Computed values

Li4Zn2GaVS8 (space group C2) | r2SCAN+rVV10 | cell volume per atom 20 Å3/atom
tetragonal Cu₂O₇ThTi₂ (space group P4₂2₁2, tetragonal) | DFT-HSE06 | cell volume per atom 12 Å3/atom